Simulation summary

DFT-HSE06 predicts that cubic Ni4CuSe8(0 0 1) surface [F-43m, No. 216] (4.9 Å film) (remark: doubtful: it includes the strain energy of another functional's geometry) has a γ_surf of 0.31 J/m².

DFT-r2SCAN gives rhombohedral InSbO3(11-20) surface [R3m, No. 160] (11.9 Å film) (remark: doubtful: it includes the strain energy of another functional's geometry) a γ_surf of 0.99 J/m².

DFT-HSE06 gives orthorhombic ScCoH3(1 0 0) surface [Cmcm, No. 63] (5.2 Å film) (remark: doubtful: it includes the strain energy of another functional's geometry) a γ_surf of 1.20 J/m².

r²SCAN+SOC gives trigonal Zr2TaC2N(11-20) surface [P3m1, No. 156] (8.1 Å film) a γ_surf of 3.07 J/m².

PET-MAD-S 1.6 (machine-learned potential) predicts that rhombohedral ZnNbF6(11-20) surface [R-3, No. 148] (10.5 Å film) has a γ_surf of 0.67 J/m².

DFT-HSE06 predicts that tetragonal Ba5Sr4Mg(1 1 0) surface [P4/mmm, No. 123] (6.1 Å film) (remark: doubtful: it includes the strain energy of another functional's geometry) has a γ_surf of 0.31 J/m².

DFT-PBEsol gives the (010) surface of In5N2AsSb2 [Cm] (8.0 Å film) a γ_surf of 0.43 J/m².

DFT-HSE06 predicts that orthorhombic LaIr2Al3(1 1 0) surface [Cmcm, No. 63] (6.2 Å film) (remark: doubtful: it includes the strain energy of another functional's geometry) has a γ_surf of 1.65 J/m².

DFT-r2SCAN gives the (001) surface of La3Bi2Te [Immm] (13.8 Å film) a γ_surf of 1.03 J/m².

optB88-vdW predicts that orthorhombic Sc2MnRh3(0 1 0) surface [Cmmm, No. 65] (19.7 Å film) (remark: doubtful: it includes the strain energy of another functional's geometry) has a γ_surf of 1.98 J/m².

DFT-HSE06 gives tetragonal Sc4O5(0 0 1) surface [I4/m, No. 87] (4.3 Å film) (remark: doubtful: it includes the strain energy of another functional's geometry) a γ_surf of 0.87 J/m².

DFT-HSE06 gives orthorhombic Co6GaAl5(0 1 0) surface [Cmmm, No. 65] (12.0 Å film) (remark: doubtful: it includes the strain energy of another functional's geometry) a γ_surf of 2.50 J/m².

HSE12s predicts that monoclinic Ba2Au6AgZn(0 1 0) surface [C2/m, No. 12] (6.9 Å film) (remark: doubtful: it includes the strain energy of another functional's geometry) has a γ_surf of 0.53 J/m².

r²SCAN+SOC gives hexagonal YTaN2(11-20) surface [P6_3/mmc, No. 194] (4.7 Å film) (remark: doubtful: it includes the strain energy of another functional's geometry) a γ_surf of 2.34 J/m².

DFT-HSE06 gives a (0 1 0)-oriented surface of lithium azide (LiN3) [C2/m, No. 12] (11.5 Å film) a γ_surf of 0.15 J/m².

DFT-r2SCAN predicts that cubic YFeF6(0 0 1) surface [Fm-3m, No. 225] (4.1 Å film) has a γ_surf of 0.78 J/m².